Calculated properties

α-cristobalite SiO2(101) with 4.9 single silanols per nm², reaction O-TaCl4* + AlMe3 → O-TaMeCl3* + AlMe2Cl (ligand swap with a co-reactant; following O-H* + TaCl5 → O-TaCl4* + HCl; the grafted Ta is bonded to one O and one OH of the surface), 1.63 nm² cell; transition-state theory on rev-vdW-DF2//r2SCAN+rVV10 (remark: not checked against measurements; the products lie above the transition state); log10 of the rate constant in s⁻¹ from the adsorbed state at 100 °C 7.9; log10 of the rate constant in s⁻¹ from the adsorbed state at 200 °C 8.8; log10 of the rate constant in s⁻¹ from the adsorbed state at 300 °C 9.3; log10 of the rate constant in s⁻¹ from the adsorbed state at 400 °C 9.7
2×1-reconstructed clean Si(001), reaction PH2C(CH3)3(g) → PHC(CH3)3* + H* (dissociative adsorption) at neighbouring atoms of two dimers in one row (bare Si and bare Si), 2.36 nm² simulation cell; transition-state theory on rev-vdW-DF2//r2SCAN+rVV10 (remark: r2SCAN+rVV10 missed its lab check on barriers; the path was followed in a higher electronic state); log10 of the rate constant in s⁻¹ from the adsorbed state at 400 °C 9.9; log10 of the rate constant in s⁻¹ from the adsorbed state at 600 °C 10.6; log10 of the rate constant in s⁻¹ from the adsorbed state at 800 °C 11.1; log10 of the rate constant in s⁻¹ from the adsorbed state at 1000 °C 11.4
Mo(110) clean surface, reaction F* + H* → HF (ligand's removal by adsorbed hydrogen; following HF → F* + H*), 1.12 nm² simulation cell; transition-state theory on RPBE//r2SCAN+rVV10 (remark: not checked against measurements; the products lie above the transition state); log k (base 10, s⁻¹), 100 °C -7.6; log k (base 10, s⁻¹), 200 °C -3.0; log k (base 10, s⁻¹), 300 °C -0.1; log k (base 10, s⁻¹), 400 °C 2.0
amorphous Al₂O₃ surface with 7.2 fluorine atoms per square nanometer, etch step *AlF2 + *O + HF(g) + HF(g) → *AlF2-F + *O-H + HF(g) (HF splitting its H-F bond over AlF2 and O, with a second HF as the proton's relay), site whose aluminum atom initially binds F, F, O and O at 1.65, 1.72, 1.79 and 1.82 Å respectively, in-plane cell area 1.11 nm²; transition-state theory on HSE06-D3(BJ)//r2SCAN+rVV10 (remark: not checked against measurements; a higher saddle may lie on the way; a lower path may exist; one patch of a glass that a learned potential made; one site of one small amorphous model; the barrier may be largely the molecule's release from another site; the products lie above the transition state; the surface is metastable, as it has a lower form); log10 of the rate constant in s⁻¹ for reaction from the adsorbed state at 25 °C -5.2; log10 of the rate constant in s⁻¹ for reaction from the adsorbed state at 250 °C 2.8; log10 of the rate constant in s⁻¹ for reaction from the adsorbed state at 600 °C 7.1
otherwise clean Si(001)-2×1 with one C atom in the nearest top site of the same kind that isn't bonded to the site, reaction SiH2Cl* → SiHCl* + H* (decomposition of an adsorbed fragment; the group's H moves to a surface Si atom that is three or more bonds from its site, and its Si atom bonds to a surface C atom that is two bonds from its site) at the two atoms of one dimer (Si-SiH2Cl and Si-Cl), 2.36 nm² simulation cell; transition-state theory on rev-vdW-DF2//r2SCAN+rVV10 (remark: r2SCAN+rVV10 missed its lab check on barriers; a lower path may exist; the reference surface relaxed to a lower form); log k (base 10, s⁻¹), 400 °C 2.6; log k (base 10, s⁻¹), 600 °C 4.9; log k (base 10, s⁻¹), 800 °C 6.4; log k (base 10, s⁻¹), 1000 °C 7.4
Cl/Si(001)-(2×1), reaction GeCl2(g) + Cl* → GeCl3* (insertion in a surface bond) at a surface Ge atom next to Ge, 2.36 nm² simulation cell; transition-state theory on ωB97M-V//r2SCAN+rVV10 with a CCSD(T) cluster correction (remark: not checked against measurements); log10 of the rate constant in s⁻¹ from the adsorbed state at 800 °C 8.0; log10 of the rate constant in s⁻¹ from the adsorbed state at 1000 °C 8.6
W(110) clean surface, reaction Ti(NMe2)4 → Ti(NMe2)3* + NMe2* (dissociative adsorption), 1.13 nm² simulation cell; transition-state theory on r2SCAN+rVV10 (remark: this method missed its lab check on barriers); log10 of the rate constant in s⁻¹ from the adsorbed state at 100 °C 5.7; log10 of the rate constant in s⁻¹ from the adsorbed state at 200 °C 7.3; log10 of the rate constant in s⁻¹ from the adsorbed state at 300 °C 8.4; log10 of the rate constant in s⁻¹ from the adsorbed state at 400 °C 9.1
Si(001)-2×1 with H background coverage around the reaction site and one Sb atom just beneath that site, reaction SiH2Cl2(g) → SiH2Cl* + Cl* (dissociative adsorption) at the two atoms of one dimer (bare Si and bare Si), 2.36 nm² simulation cell; transition-state theory on rev-vdW-DF2//r2SCAN+rVV10 (remark: r2SCAN+rVV10 missed its lab check on barriers); log10 of the rate constant in s⁻¹ from the adsorbed state at 800 °C 10.2; log10 of the rate constant in s⁻¹ from the adsorbed state at 1000 °C 10.4